reaction Ir(CH2CHCHCH2)(Cp)* → Ir(cyclo[CCHCHCHCH])(CH2CHCHCH2)* + H* on Ir(211) precovered with 7.7 NH per nm², 1.82 nm² cell; RPBE//rev-vdW-DF2 (remark: any barrier to entering the layer is left out); energy of the transition state relative to the gas-phase reactant 2.15 eV
HCOOH(ads) → CHOH(ads) + O(ads) on Ru(0001) at a Cl precoverage of 5.9 nm⁻², 1.02 nm² cell; optB88-vdW//rev-vdW-DF2 (remark: the same calculation in rev-vdW-DF2 missed its lab check on clean surfaces' barriers; any barrier to entering the layer is left out); energy of the transition state relative to the gas-phase reactant 0.18 eV
CH3OH(ads) → CH2OH(ads) + H(ads) on Rh(111) at an O precoverage of 11.9 nm⁻², 1.01 nm² cell; optB88-vdW//rev-vdW-DF2 (remark: the same calculation in rev-vdW-DF2 missed its lab check on clean surfaces' barriers; the barrier may be too high, as the path starts above the reactants' lowest state; any barrier to entering the layer is left out); energy of the transition state relative to the gas-phase reactant 0.29 eV
reaction Al(CH3)3* → Al(CH3)2* + CH3* on Al-terminated γ-TiAl(110) precovered with 17.5 Al per nm², 1.37 nm² cell; RPBE//rev-vdW-DF2; energy of the transition state relative to the gas-phase reactant -0.06 eV; energy of the transition state less that on the clean surface, both relative to the gas 0.06 eV
the reaction SiHCl3* → SiHCl2* + Cl* on Si-terminated C54-TiSi2(111) precovered with 4.4 CH3CH(CH3)O per nm², 1.36 nm² cell; r2SCAN+rVV10//rev-vdW-DF2 (remark: the same calculation in rev-vdW-DF2 missed its lab check on clean surfaces' barriers; the layer has a lower arrangement that the search missed; the surface itself rearranges; counts from the reactant's rearranged layer; the search may have missed a lower arrangement of the layer; the barrier may be too low, as DFT didn't follow the whole path; a lower path may have been missed); energy of the transition state relative to the gas-phase reactant 1.56 eV
the reaction AlCl3* → AlCl2* + Cl* on Al/Rh-terminated RhAl(110) precovered with 15.8 Rh per nm², 1.01 nm² cell; RPBE//rev-vdW-DF2; energy of the transition state relative to the gas-phase reactant -0.99 eV
the reaction Mo(CH2CHCH2)Cp(CO)2* → MoCp(CO)2* + CH2CHCH2* on Mo(321) precovered with 10.8 H per nm², 1.67 nm² cell; r2SCAN+rVV10//rev-vdW-DF2 (remark: the same calculation in rev-vdW-DF2 missed its lab check on clean surfaces' barriers); energy of the transition state relative to the gas-phase reactant -2.82 eV
the reaction SiHCl3* → SiCl3* + H* on Si-terminated CoSi2(111) precovered with 3.4 acac per nm², 1.49 nm² cell, acac: acetylacetonate; optB88-vdW//rev-vdW-DF2 (remark: the same calculation in rev-vdW-DF2 missed its lab check on clean surfaces' barriers; the layer has a lower arrangement that the search missed; counts from the reactant's rearranged layer; the barrier may be too low, as DFT didn't follow the whole path; a lower path may have been missed); energy of the transition state relative to the gas-phase reactant 1.65 eV
elementary step Al(C2H5)3* → Al(C2H5)2* + C2H5* on Al3Sc(111) (Al/Sc termination) precovered with 6.9 Br per nm², 1.16 nm² cell; RPBE//rev-vdW-DF2; energy of the transition state relative to the gas-phase reactant 1.49 eV
the reaction Ni(CH2CHCH2)(Cp)* → Ni(cyclo[CCHCHCHCH])(CH2CHCH2)* + H* on Si-terminated NiSi2(111) precovered with 5.2 CH2CHCH2 per nm², 1.15 nm² cell; optB88-vdW//rev-vdW-DF2 (remark: the same calculation in rev-vdW-DF2 missed its lab check on clean surfaces' barriers; the layer has a lower arrangement that the search missed; the saddle has no imaginary mode on a rigid slab; the surface itself rearranges; counts from the reactant's rearranged layer; the search may have missed a lower arrangement of the layer; a lower path may have been missed); energy of the transition state relative to the gas-phase reactant 1.85 eV
elementary step IrCl(CO)3* → IrCl(CO)2* + CO* on IrAl(110) (Al/Ir termination) precovered with 7.8 H per nm², 1.02 nm² cell; optB88-vdW//rev-vdW-DF2 (remark: the same calculation in rev-vdW-DF2 missed its lab check on clean surfaces' barriers; the layer rearranges into a higher form than its reference, and a lower one may exist; further bonds break past the saddle); energy of the transition state relative to the gas-phase reactant -2.47 eV; energy of the transition state less that on the clean surface, both relative to the gas 0.37 eV
Al(CH3)2–Cl bond-breaking step Al(CH3)2Cl* → Al(CH3)2* + Cl* on Al-terminated RuAl(100) with 1.9 PF3 nm⁻² preadsorbed, 1.07 nm² cell; RPBE//rev-vdW-DF2; energy of the transition state relative to the gas-phase reactant -0.44 eV; energy of the transition state less that on the clean surface, both relative to the gas -0.03 eV